Computed values

Q: What does harmonic transition-state theory on rev-vdW-DF2 give for H2O_ads + O_ads → 2 OH_ads on the (111) surface of rhodium (remark: this method missed its lab check on barriers)?
A: The log₁₀(k_−1/s⁻¹), reverse step, per site with θ = 1 for each reacting adsorbate, T = 300 °C is 12.1.

Task: estimate the harmonic transition-state theory on r2SCAN+rVV10//rev-vdW-DF2 result for SiI2N(C(CH3)(NCH3))(CH3)* + I* formation from SiI3N(C(CH3)(NCH3))(CH3)* on (100)-oriented, Co/Si-terminated CoSi (remark: the same calculation in rev-vdW-DF2 missed its lab check on barriers; the saddle is mainly another motion than the bond's breaking; the slab's lower magnetic state isn't used).
Answer: log₁₀(k_−1/s⁻¹), reverse step, per site with θ = 1 for each reacting adsorbate, T = 300 °C -6.1 and log₁₀ of the surface reaction probability per collision from the gas phase at 300 °C 0.0

Task: estimate the harmonic transition-state theory on RPBE//rev-vdW-DF2 result for the reaction chd* → cyclo[CH2CHCHCHCHCH]* + H* on Si-terminated C49-TiSi2(021) (axes a < c < b) (chd: 1,3-cyclohexadiene) (remark: the surface itself rearranges).
Answer: log₁₀(k_−1/s⁻¹), reverse step, per site with θ = 1 for each reacting adsorbate, T = 300 °C 8.4

Q: What does harmonic transition-state theory on RPBE//rev-vdW-DF2 give for the surface reaction cyclo[CH2CH2CH2CH2CH2CH2](ads) → cyclo[CH2CH2CH2CH2CH2CH](ads) + H(ads) on Ru(10-15)?
A: The log₁₀(k_−1/s⁻¹), reverse step, per site with θ = 1 for each reacting adsorbate, T = 300 °C is 6.3 and the log₁₀ of the surface reaction probability per collision from the gas phase at 300 °C is -10.4.

Task: estimate the harmonic transition-state theory on rev-vdW-DF2 result for SiH2OCH(CH2N(CH3)2)(CH3)* → SiHOCH(CH2N(CH3)2)(CH3)* + H* on the Ni(111) surface (remark: this method missed its lab check on barriers).
Answer: log₁₀(k_−1/s⁻¹), reverse step, per site with θ = 1 for each reacting adsorbate, T = 300 °C 9.5

Q: What does harmonic transition-state theory on optB88-vdW//rev-vdW-DF2 give for the reaction AlHCl* → AlH* + Cl* on Al/Rh-terminated RhAl(110) (remark: the same calculation in rev-vdW-DF2 missed its lab check on barriers)?
A: The log₁₀(k_−1/s⁻¹), reverse step, per site with θ = 1 for each reacting adsorbate, T = 300 °C is 11.8.

Task: estimate the harmonic transition-state theory on RPBE//rev-vdW-DF2 result for the surface reaction C2H5(a) → C2H4(a) + H(a) on the Al termination of θ-CuAl2(001) in the presence of preadsorbed O (10.9 atoms per nm²) (1.46 nm² cell) (remark: the surface itself rearranges; the layer rearranges into a higher form than its reference, and a lower one may exist; the layer has a lower arrangement that the search missed; may include a further rebuilding of the surface).
Answer: log₁₀(k_−1/s⁻¹), reverse step, per site with θ = 1 for each reacting adsorbate, T = 300 °C 12.3

Task: estimate the harmonic transition-state theory on r2SCAN+rVV10//rev-vdW-DF2 result for the acac-release step SiH3OC(CH3)(CHC(CH3)(O))* ⟶ acac* + SiH3* at the Mo(321) surface (acac: acetylacetonate) (remark: the same calculation in rev-vdW-DF2 missed its lab check on barriers; it probably has a faster way to split).
Answer: log₁₀(k_−1/s⁻¹), reverse step, per site with θ = 1 for each reacting adsorbate, T = 300 °C -2.7 and log₁₀ of the surface reaction probability per collision from the gas phase at 300 °C 0.0

Task: estimate the harmonic transition-state theory on rev-vdW-DF2 result for Al–Me-amd bond scission in Al(Me-amd)I2* to AlI2* + Me-amd* on the Al/Co-terminated CoAl(110) slab (Me-amd: N,N'-dimethylacetamidinate) (remark: this method missed its lab check on barriers; a bond is so stretched that an adsorbate may be little more than its pieces; close to its periodic image, so may depend on the cell's size; only an estimate, as no saddle converged; further bonds break past the saddle).
Answer: log₁₀(k_−1/s⁻¹), reverse step, per site with θ = 1 for each reacting adsorbate, T = 300 °C -5.1

Task: estimate the harmonic transition-state theory on optB88-vdW//rev-vdW-DF2 result for the bond scission of adsorbed ZnCl2 that gives ZnCl* and Cl* on tungsten (110) (remark: the same calculation in rev-vdW-DF2 missed its lab check on barriers; no saddle was found on the path; a reactant or product has no intact minimum).
Answer: log₁₀(k_−1/s⁻¹), reverse step, per site with θ = 1 for each reacting adsorbate, T = 300 °C 6.7

Task: estimate the harmonic transition-state theory on rev-vdW-DF2 result for the decomposition of the WO adsorbate to W and O adatoms on silicon-terminated tetragonal WSi2(112) (remark: this method missed its lab check on barriers; the surface itself rearranges; the saddle has no imaginary mode on a rigid slab; a much lower path may exist).
Answer: log₁₀(k_−1/s⁻¹), reverse step, per site with θ = 1 for each reacting adsorbate, T = 300 °C 6.6

Task: estimate the harmonic transition-state theory on RPBE//rev-vdW-DF2 result for the reaction Ti(N(CH3)2)2* → Ti(CH3NCH2)(N(CH3)2)* + H* on Al-terminated Al3Ti(110) (remark: the program warned about an electronic state; the barrier may be too low, as DFT didn't follow the whole path).
Answer: log₁₀(k_−1/s⁻¹), reverse step, per site with θ = 1 for each reacting adsorbate, T = 300 °C 11.1

Task: estimate the harmonic transition-state theory on optB88-vdW//rev-vdW-DF2 result for the reaction Si3H8* → SiH3SiH2SiH2* + H* on Si-terminated Mo3Si(110) (remark: the same calculation in rev-vdW-DF2 missed its lab check on barriers; an adsorbate has partly split; it probably has a faster way to split).
Answer: log₁₀(k_−1/s⁻¹), reverse step, per site with θ = 1 for each reacting adsorbate, T = 300 °C 12.5

Q: What does harmonic transition-state theory on r2SCAN+rVV10//rev-vdW-DF2 give for the reaction Ir(acac)(CO)2* → Ir(CH3C(O)CHC(CH2)O)(CO)2* + H* on Si-terminated IrSi(011) (axes b < a < c) (acac: acetylacetonate) (remark: the same calculation in rev-vdW-DF2 missed its lab check on barriers; a bond is so stretched that an adsorbate may be little more than its pieces)?
A: The log₁₀(k_−1/s⁻¹), reverse step, per site with θ = 1 for each reacting adsorbate, T = 300 °C is 4.7.

Task: estimate the harmonic transition-state theory on r2SCAN+rVV10//rev-vdW-DF2 result for the reaction Zn(Me-amd)(C2H5)* → Zn(Me-amd)* + C2H5* on Cu(111) (Me-amd: N,N'-dimethylacetamidinate) (remark: the same calculation in rev-vdW-DF2 missed its lab check on barriers; only an estimate, as no saddle converged; a reactant or product has no intact minimum).
Answer: log₁₀(k_−1/s⁻¹), reverse step, per site with θ = 1 for each reacting adsorbate, T = 300 °C 9.3

Q: What does harmonic transition-state theory on optB88-vdW//rev-vdW-DF2 give for the reaction SiH2Br2* → SiHBr2* + H* on Si-terminated NbSi2(10-12) (remark: the same calculation in rev-vdW-DF2 missed its lab check on barriers; it probably has a faster way to split)?
A: The log₁₀(k_−1/s⁻¹), reverse step, per site with θ = 1 for each reacting adsorbate, T = 300 °C is 9.3 and the log₁₀ of the surface reaction probability per collision from the gas phase at 300 °C is 0.0.